Crystal  Space group  System  Method  Remark  Result
rutile O2Ti  P42/mnm  point defect H(i), charge +1, Cs symmetry, local vibrational mode: the 2nd highest of 2, a bend or wag of H across its bond to O  PBEsol at r2SCAN's lattice  the perfect host has unstable modes in r2SCAN  harmonic wavenumber 1007 1/cm
4H-CSi  P63mc  Al(Si)–C(i) pair, 4H polytype, charge 0, Cs symmetry, local vibrational mode: the highest of 2, mainly a stretch of C-C  PBEsol at r2SCAN's lattice  -  harmonic wavenumber 1739 1/cm
bare Si(001) slab with the (2×1) reconstruction  -  band of the Ge-H stretch of GeH bonded to three Si (one mode per cell) at the reacting site after the step PH3(g) → PH2* + H* (at the two atoms of one dimer (bare Si and bare Ge)), simulation cell of 2.4 nm²  DFT (PBEsol)  the product may have lower forms  harmonic wavenumber 2016 1/cm
gaseous ClCN  -  name: cyanogen chloride  ωB97X-D3(BJ)  -  ω_harm (mode 1 of 4, numbered by increasing wavenumber) 417 1/cm; ω_harm (mode 2 of 4, numbered by increasing wavenumber) 417 1/cm; ω_harm (mode 3 of 4, numbered by increasing wavenumber) 768 1/cm; ω_harm (mode 4 of 4, numbered by increasing wavenumber) 2372 1/cm
monoclinic Ga2O3  -  Si(Ga)–H(i) pair, charge 0, at a 4-fold site of Ga, C1 symmetry, local vibrational mode: the 3rd highest of 5, a bend or wag of H across its bonds to Si and Ga  HSE06 at r2SCAN's lattice  -  harmonic wavenumber 1190 1/cm
gaseous SeOF2⁻  -  doublet, anion of: difluorooxoselenium  ωB97X-D3(BJ)  -  ω_harm (mode 1 of 6, numbered by increasing wavenumber) 151 1/cm; ω_harm (mode 2 of 6, numbered by increasing wavenumber) 205 1/cm; ω_harm (mode 3 of 6, numbered by increasing wavenumber) 331 1/cm; ω_harm (mode 4 of 6, numbered by increasing wavenumber) 403 1/cm; ω_harm (mode 5 of 6, numbered by increasing wavenumber) 428 1/cm; ω_harm (mode 6 of 6, numbered by increasing wavenumber) 962 1/cm
gaseous PbS2⁺  -  doublet, cation of: lead disulfide  ωB97X-D3(BJ)  -  ω_harm (mode 1 of 4, numbered by increasing wavenumber) 85 1/cm; ω_harm (mode 2 of 4, numbered by increasing wavenumber) 90 1/cm; ω_harm (mode 3 of 4, numbered by increasing wavenumber) 357 1/cm; ω_harm (mode 4 of 4, numbered by increasing wavenumber) 503 1/cm
amorphous SiO2 surface model (OH coverage = 4.1 nm⁻²)  -  band of the rock of CH3 bonded to Si (mixed with the antisymmetric Si-C stretch of CH3 bonded to Si; the 2nd highest in wavenumber of 3 such; 2 modes per cell) at the reacting site after the step O-H* + SiMe3(OEt) → O-SiMe3* + EtOH, simulation cell of 1.5 nm²  rev-vdW-DF2  such values missed their lab check in r2SCAN+rVV10; one small patch, and a learned potential made the glass; the product may have lower forms  intensity-weighted centroid of the harmonic frequencies 751 1/cm
(0001) surface of β-Si3N4 bearing 6.0 NH2 and 6.0 NH per square nanometer  -  band of the C-C stretch of CH3 bonded to C (mixed with the wag of CH2 bonded to C and Si; one mode per cell) at the reacting site after the step N-H* + Si(nPr)Cl3 → N-Si(nPr)Cl2* + HCl, simulation cell of 1.5 nm²  r2SCAN+rVV10  such values missed their lab check in r2SCAN+rVV10; the product may have lower forms  harmonic wavenumber 1048 1/cm
hydroxylated m-HfO2(-111) with 2.3 terminal and 2.3 bridging OH groups per nm²  -  band of the antisymmetric deformation of CH3 bonded to C (2 modes per cell) at the reacting site after the step O-H* + ZnEt2 → O-ZnEt* + C2H6, simulation cell of 1.3 nm²  DFT (PBEsol)  such values missed their lab check in r2SCAN+rVV10; the product may have lower forms  intensity-weighted centroid of the harmonic frequencies 1423 1/cm
monoclinic O2Zr  P21/c  point defect C(i), charge +2, C1 symmetry, local vibrational mode: the 2nd highest of 3, an asymmetric O-C-O stretch  RPBE at r2SCAN's lattice  its lab check passed, but had no case like this  harmonic wavenumber 1143 1/cm
HfO4Zr  Pc  Ga(Hf)–H(i) pair, polar orthorhombic phase, Hf and Zr in alternate (001) planes, charge 0, C1 symmetry, local vibrational mode: the 2nd highest of 2, a bend or wag of H across its bond to O  RPBE at r2SCAN's lattice  -  harmonic wavenumber 1096 1/cm
zinc blende AsGa  F-43m  point defect H(i), charge +1, C3v symmetry, local vibrational mode: the highest of 2, mainly a stretch of As-H  RPBE at r2SCAN's lattice  rough, as the stretch pulls hard on its neighbours  vibrational wavenumber in the harmonic approximation using a cell with 64 sites and a single k point 2055 1/cm
otherwise hydrogen-terminated Ge(110) surface  -  band of the scissor of SiH2 bonded to C and Ge (one mode per cell) at the reacting site after the step SiH3CH3(g) → SiH2CH3* + H* (at two bonded surface atoms (bare Ge and bare Ge)), simulation cell of 1.4 nm²  DFT (PBEsol)  the product may have lower forms  harmonic wavenumber 876 1/cm
hydroxylated α-Al2O3(0001), with 15.3 bridging OH per nm²  -  band of the symmetric C-H stretch of CH3 bonded to Si (3 modes per cell) at the reacting site after the step O-H* + SiMe3(NMe2) → O-SiMe3* + HNMe2, 1.4 nm² cell  rev-vdW-DF2  such values missed their lab check in r2SCAN+rVV10; the product may have lower forms  intensity-weighted centroid of the harmonic frequencies 2921 1/cm
bixbyite In2O3  -  N(O)–Si(In) pair, charge +3, C1 symmetry, local vibrational mode: the 3rd highest of 6  RPBE at r2SCAN's lattice  its lab check passed, but had no case like this  harmonic wavenumber 721 1/cm
Si0.5Ge0.5(100), with OH on each dimer's Si and H on its Ge, on alternate sides of the row  -  band of the bend of GeH bonded to three Si (mixed with the bend of GeH bonded to two Ge and Si; 2 modes per cell), 1.2 nm² cell  DFT (PBEsol)  one random arrangement of the alloy  intensity-weighted centroid of the harmonic frequencies 538 1/cm
clean Ru(0001)  -  band of the bend of NH bonded to N and two Ru (the higher in wavenumber of 2 such; one mode per cell) at the reacting site after the step N2H4 → NHNH2* + H* (N2H4 dissociates at a bond to H), simulation cell of 1.0 nm²  rev-vdW-DF2  such values missed their lab check in r2SCAN+rVV10; the product may have lower forms  harmonic wavenumber 1285 1/cm
hydroxylated w-ZnO(0001) with a bridging OH density of 5.6 nm⁻²  -  band of the bend of OH bonded to three Zn (the higher in wavenumber of 2 such; 2 modes per cell) at the reacting site before the step O-H* + SiMe3(NMe2) → O-SiMe3* + HNMe2, simulation cell of 1.1 nm²  r2SCAN+rVV10  such values missed their lab check in r2SCAN+rVV10; the slab has an unscreened polarization field  intensity-weighted centroid of the harmonic frequencies 592 1/cm; harmonic frequency of the deuterated isotopologue (D replacing H) 442 1/cm
2H-MoS2  -  N(S)–Nb(Mo) pair, 2H polytype, at the measured lattice, charge 0, Cs symmetry, local vibrational mode: the 2nd highest of 4  hybrid DFT (HSE06)  -  harmonic wavenumber 592 1/cm
gaseous HfH2Cl⁻  -  singlet, anion of: chlorodihydridohafnium  ωB97X-D3(BJ)  -  ω_harm (mode 1 of 6, numbered by increasing wavenumber) 158 1/cm; ω_harm (mode 2 of 6, numbered by increasing wavenumber) 176 1/cm; ω_harm (mode 3 of 6, numbered by increasing wavenumber) 304 1/cm; ω_harm (mode 4 of 6, numbered by increasing wavenumber) 392 1/cm; ω_harm (mode 5 of 6, numbered by increasing wavenumber) 1199 1/cm; ω_harm (mode 6 of 6, numbered by increasing wavenumber) 1455 1/cm
C-type O3Y2  -  Al(Y)–Si(Y) pair, charge -1, C1 symmetry, local vibrational mode: the 3rd highest of 5 found about its light atoms, mainly a stretch of O-Al  DFT (r2SCAN)  its lab check passed, but had no case like this; the structure may be metastable in r2SCAN  harmonic wavenumber 671 1/cm
2H-AlN  -  O(N)–H(i) pair, charge 0, Cs symmetry, local vibrational mode: the 3rd highest of 3  PBEsol at r2SCAN's lattice  -  harmonic wavenumber 1243 1/cm
C  Fd-3m  interstitial H, charge -1, D3d symmetry, local vibrational mode: the highest of 2  HSE06 at r2SCAN's lattice  rough, as the stretch pulls hard on its neighbours  harmonic wavenumber 2333 1/cm
GaN(0001) with a full mixed monolayer on the first-layer Ga atoms (75% NH2, 25% NH3)  -  band of the less bonded N-H stretch of hydrogen-bonded NH2 bonded to Ga (3 modes per cell), simulation cell of 1.0 nm²  DFT (PBEsol)  the slab has an unscreened polarization field  intensity-weighted centroid of the harmonic frequencies 3384 1/cm